Simulation summary

| formula | symmetry | case | functional | result |
|---|---|---|---|---|
| MgIrAgAl | F-43m | - | rev-vdW-DF2 | formation energy -0.42 eV/atom |
| WCdN₂ | P6₃mc, no. 186 | - | PET-OMat-S (machine-learned potential) | bulk modulus 175 GPa |
| Ru₂MoV₃ | P4/mmm, no. 123 | - | r2SCAN meta-GGA | formation energy -0.29 eV/atom |
| ordered HfSb₀.₂₅As₀.₇₅Bi | I4mm, no. 107 | - | r2SCAN meta-GGA | density 10.70 g/cm³; mean distance to the nearest neighbour 2.802 Å; lattice constant a 5.851 Å; lattice constant c 17.20 Å; mean distance from As to its 5 nearest neighbours 2.941 Å; mean distance from Sb to its 5 nearest neighbours 2.975 Å |
| NbTiP₂ | P3̄m1, no. 164 | - | optB88-vdW | lowest optical phonon at the zone centre (negative if imaginary) 199.8 cm⁻¹ |
| Ag₂RbFrTe₂ | P3̄m1, no. 164 | at a pressure of 4.5 GPa | DFT-LDA | theoretical band gap 0.47 eV |
| Ca₃SeC₃ | P6̄m2, no. 187 | - | B3LYP | volume 19.5 Å³/atom |
| Ga₂CuNi | I4̄m2, no. 119 | - | r2SCAN meta-GGA | formation energy -0.17 eV/atom |
| Zr₂Hf₂O | P3̄m1, no. 164 | - | WC | density of states within about 0.2 eV of the Fermi level 0.835 states/eV per atom |
| ordered Hg₀.₂₅Zn₀.₇₅S₀.₅Se₀.₅ | Pmm2, no. 25 | - | PET-OMat-S (machine-learned potential) | shear modulus (Hill average) 25.07 GPa; Young's modulus (Hill average) 65.64 GPa; Poisson's ratio (Hill average) 0.309; longitudinal speed of sound in a polycrystal 4.070 km/s; transverse speed of sound in a polycrystal 2.140 km/s; elastic Debye temperature 248.9 K |
| Li2InAlSeS3 | P1 | +0.8% biaxial strain in the (001) plane | BEEF-vdW | volume 22.6 Å³/atom |
| YHAt₂ | P6₃/mmc, no. 194 | - | r²SCAN+D3(BJ) | volume 28.5 Å³/atom |